Simulation summary

compound & symmetry & case & theory & remark & result \\
\hline
glassy Ga₂O₃ & - & one H2O molecule, at one cell's lowest site, centred 1.92 Å from the nearest atom of the undisturbed glass, closest contact H to O 1.38 Å & r2SCAN+rVV10 & not checked against measurements; a learned potential made the glass; for the intact gas, which may also react with the glass & solution energy (relative to the free gas, negative if bound) -1.01 eV; change in zero-point energy on dissolution 0.07 eV \\
bare Si0.5Ge0.5(100), with buckled dimers (p(2×2)) & - & surface Si atom (bonded to 3 Si and Ge, and to Al of the adsorbate; 1.8 Å below the adsorbate-free surface's top heavy atom) beside reacted AlMe3 (split into C2H6Al (on Ge and Si) and CH3 (on Si)), coverage 0.82 per nm² & HSE06 ΔSCF on r2SCAN+rVV10 geometries & its lab check passed, but had no case like this; one random arrangement of the alloy; other products may be lower & Si 2p3/2 core-level binding energy (CLBE, from the surface's pre-adsorption vacuum level, aligned to one measured peak) 104.37 eV; silicon 2p3/2 core-electron binding energy shift (ΔCEBE) from the same level in the substrate 0.14 eV \\
nickel monoaluminide (NiAl) & Pm3̄m, No. 221 & Li diffusion via vacancies, on Ni's site, paired with a vacancy of Ni & optB86b-vdW on r2SCAN geometries & not checked against measurements; an upper bound; activation energies built on it missed their lab check & E_m (3D) 2.55 eV; energy of the highest solute–vacancy exchange transition state above the lowest-energy solute–vacancy pair 1.69 eV \\
a-Al₂O₃ with a surface OH coverage of 7.2 per nm² & - & reaction O-H* + Hf(NO3)4 → O-Hf(NO3)3* + HNO3, 1.11 nm² cell & optB88-vdW//r2SCAN+rVV10 & r2SCAN+rVV10 missed its lab check on barriers; includes a surface proton's move; one patch of a glass that a learned potential made; other bonds change too; the slab has a lower form & E_TS − E_IS, with the adsorbed state as initial state (IS) 0.96 eV \\
wurtzite GaN:Be (12.5% of cation sites) with compensating N vacancies (4.17% of N sites) & - & stress-free, one quasi-random Ga42Be6N46 cell, single domain & r2SCAN+rVV10 & this method missed its lab check & d33 2.7 pm/V; d31 -1.5 pm/V; d15 -3.2 pm/V; d33,f of a substrate-clamped film along the c axis 1.99 pm/V \\
amorphous In-Ga-Zn-O (In:Ga:Zn = 4:2:3) & - & O atom (bonded to 3 In; 3.57 Å from the defect) at an O vacancy holding one H (charge -1; as H on metal; the missing O was bonded to 3 In and 1 Zn; nearest metals In at 1.9 Å, In at 2.2 Å, In at 2.2 Å, In at 2.4 Å and Zn at 2.9 Å) & LAK on r2SCAN geometries & such values missed their lab check; a learned potential made the glass; it may ionize in a larger cell; metals trap two of the electrons, and in HSE06 such forms are almost never as stable as charge +1 & oxygen-17 quadrupolar coupling C_Q 3.02 MHz \\
reaction Rh(C2H4)2(Cp)* → Rh(cyclo[CCHCHCHCH])(C2H4)2* + H* on Rh(111) precovered with 12.7 H per nm² & - & 1.57 nm² cell & harmonic transition-state theory on optB88-vdW//rev-vdW-DF2 & the same calculation in rev-vdW-DF2 missed its lab check on clean surfaces' barriers; any barrier to entering the layer is left out; may be too fast, as any rise to the separated fragments isn't counted & common logarithm of the reaction probability per surface collision from the gas phase at 300 °C, layer blocking not included 0.0 \\
molybdenum disilicide (MoSi₂) & I4/mmm, No. 139 & interstitial Au & PBEsol on r2SCAN geometries & not checked against measurements; may not be converged with the cell's size & dissolution energy of Au, referenced to bulk Au 5.77 eV \\
rutile TiO₂ codoped with 1 Al_Ti and 1 Ta_Ti per 8 f.u. & - & lowest arrangement found, (110) film at -2% biaxial strain, space group Cm & r2SCAN+rVV10 & not checked against measurements; for one orientation of the dopants & mean distance between titanium and its coordinating neighbours 1.923 Å; shortest bond distance involving titanium 1.794 Å; CN_eff(Ti) 5.7; maximum displacement of titanium atoms from their ideal sites 0.23 Å; mean distance between aluminum and its coordinating neighbours 1.897 Å; shortest bond distance involving aluminum 1.879 Å \\
phosphosilicate glass with one P to eight Si (modelled as Si32P4O74) & - & reaction P-O + H2O → P-OH + H-O of one molecule with one P-O bond, at one 1.57 Å bond picked as typical, with the attacked P bonded to 4 O, and the leaving O to 1 P and 1 Si at an angle of 132° to the bond, before the molecule comes & r2SCAN+rVV10 & the glass is a bond-switching model & Bader charge on P at the site of attack 3.76 e; Bader charge of the leaving oxygen -1.59 e \\
hydroxylated rutile SnO2(110), with 4.7 terminal OH and 4.7 bridging OH per nm² & - & reaction O-H* + InEt3 → O-InEt2* + C2H6 (first ligand exchange), 1.29 nm² cell & r2SCAN+rVV10 & this method missed its lab check on barriers; a lower path may exist; other bonds change too; sensitive to the slab's thickness & surface reaction barrier from the adsorbed reactant, E_act 0.18 eV; saddle-point energy relative to the separated reactants -0.81 eV; reverse barrier height with respect to the products in their adsorbed state 1.69 eV; energetic span δE, max(E_j − E_i) with state j after state i, desorption included 0.28 eV \\
gas-phase dissociative ionization e⁻ + Sb(vinyl)Cl2 → SbCl2⁺ + C2H3 + 2 e⁻ & - & - & r2SCAN-D4//ωB97X-D3(BJ) & not checked against measurements & 0 K thermochemical threshold energy 10.93 eV \\